DFT results

Calculations on the reaction SnCl4 → SnCl3* + Cl* (opening one of the surface's Si-Si bonds) on H/Si(110) (1 H on each first-layer Si) (slab cell with a surface area of 1.25 nm²) with r2SCAN+rVV10 yield a d_TS(Sn–Si) of the bond formed in the reaction of 2.98 Å, a d_TS(Cl–Si) of the bond formed in the reaction of 2.32 Å, a d_TS(Sn–Cl) of the bond cleaved in the reaction of 2.69 Å, a Si-Si separation in the transition state, bond broken in the reaction of 2.59 Å and a lower bound for the imaginary normal-mode frequency of the first-order saddle point of 332 cm^-1.